* CdZn2In2O6 (R3m, no. 160), neutral In_Cd, 44-atom cell, from the pure elements: LDA (remark: doubtful: it includes the strain energy of another functional's geometry) E_form -1.1 eV
* CrAlB3 (Cm), (010) surface, 4.4 Å film: PBE (remark: doubtful) density of states within about 0.2 eV of the Fermi energy 0.532 states/eV per atom
* Cs2Ca2BrCl5 (I4/mmm): PBE orientationally averaged electronic relative permittivity εr,∞ 2.750, direction-averaged n(0) 1.658, signed birefringence (nε − nω) 0.007
* SnGeS3Se (P1, no. 1): PBEsol atomic volume 26 Å³/atom
* Hf3TiS8 (P2/m, no. 10), two-dimensional structure, 1 layer: LDA electron affinity 5.7 eV
* B2 IrAl (Pm-3m, no. 221): SCAN (remark: doubtful) density of states within about 0.4 eV of the Fermi energy 0.222 states/eV per atom
* beta-Si3N4 (P63/m), (0001) surface, 5.8 Å film: LDA calculated energy band gap 2.5 eV [observed: bulk Si3N4 (amorphous): band gap 5.0 eV (stoichiometric)]
* beta-NaFeO2-type MgSiN2, C_N (site 1 of 2), 1 in 16: PBE (remark: doubtful: it includes the strain energy of another functional's geometry) energy of substitution 3.9 eV
* (100)-oriented RuC2 surface (Pmmn, no. 59), 5.1 Å film: r2SCAN average nearest-neighbour interatomic distance 1.620 Å, closest atom–atom distance 1.334 Å
* (110)-oriented ZrNF surface (F-43m, no. 216), 3.6 Å film: HSE06 calculated lowest direct band-gap energy E_dir 4.887 eV
* (11-20)-oriented Pb3SSeTe surface (P3m1, no. 156), 8.7 Å film: HSE06@PBE electron affinity 3.5 eV
* Te11Se (P1, no. 1), neutral O_i, 36-atom cell, Te-rich: PBEsol E_form -0.4 eV
* PtSn, film with its surfaces parallel to the (10-10) planes, about 7 Å thick, with Pb for the outermost Sn: optB88-vdW density of states within about 0.2 eV of the Fermi energy 0.843 states/eV per atom
* La4Mn2FeCoSn4 (I-42m, no. 121): PBE atomic volume 25 Å³/atom
* WMoSeTe3 (P3m1, no. 156), Sb_Se, 1 in 4: LDA calculated largest energy gap near the Fermi level 0.289 eV, calculated energy separation between the highest filled and lowest empty states 0.000 eV
* HfTi5C3N3 (Pm): PBE unit-cell parameter a 5.332 Å, b-axis lattice constant 3.076 Å, c 7.529 Å
* InAlTe2 (R-3m): PBE unit-cell parameter a 4.160 Å, c 23.41 Å
* SnGeSi14 (R3, no. 146): PBE (remark: doubtful: it includes the strain energy of another functional's geometry) ΔEf 0.2 eV atom⁻¹
* (10-11)-oriented GaAlO3 surface (R-3, no. 148), 12.1 Å film: SevenNet-l3i5 (machine-learned potential) surface energy 1.6 J m-2
* alpha-GeTe (R3m), (11-20) surface, 8.5 Å film: PBEsol IP 4.8 eV
* Li2Co3NbO8 (P6_3mc, no. 186): PBE unit-cell parameter a 5.763 Å, c 9.344 Å
* Mg4SnSiO8 (F-43m, no. 216), neutral H_i, 28-atom cell, from the pure elements: MACE-MPA-0+D3(BJ) (machine-learned potential) E_form 0.6 eV
* (100)-oriented HfO2 surface (P4_2/nmc, no. 137), 8.9 Å film: PBE (remark: doubtful: it includes the strain energy of another functional's geometry) surface energy 1.4 J m-2
* (010)-oriented Ga2AlP2As surface (Cm, no. 8), 7.8 Å film: PBE0@PBE calculated lowest direct band-gap energy E_dir 2.766 eV
* Ge4S5Se3 (Cm): SevenNet-l3i5 (machine-learned potential) ΔEf -0.2 eV atom⁻¹
* (100)-oriented TaNb surface (P2_1/m, no. 11), 11.2 Å film: PBEsol E_vac − EF 4.0 eV
* zinc-blende InP (F-43m), (110) surface, 10.5 Å film: PBE IP 5.2 eV [observed: ionisation energy 5.77 eV (single crystal, (110) face, 1x1 surface)]
* (010)-oriented Li4AlTaO6 surface (Amm2, no. 38), 5.2 Å film: vdW-DF-C09 electron affinity 2.1 eV
* Hf4ZrN5 (C2/m, no. 12), H_N (site 3 of 3), 1 in 15: r2SCAN (remark: doubtful: it includes the strain energy of another functional's geometry) energy of substitution 3.4 eV
* (010)-oriented NbVP2 surface (Imm2, no. 44), 6.6 Å film: PBE average nearest-neighbour interatomic distance 2.425 Å, separation of the film's two opposite outermost atomic planes 5.513 Å, closest atom–atom distance 2.348 Å
* thortveitite-type Mg2As2O7 (C2/m, no. 12): HSE06 calculated energy band gap 4.9 eV
* MoWReS5Se, two-dimensional structure: PBEsol average nearest-neighbour interatomic distance 2.397 Å, distance between the outermost atomic planes 3.342 Å, unit-cell parameter a 3.148 Å, b-axis lattice constant 16.30 Å, average nearest-neighbor distance around Mo (CN = 6) 2.395 Å, average nearest-neighbor distance around W (CN = 6) 2.421 Å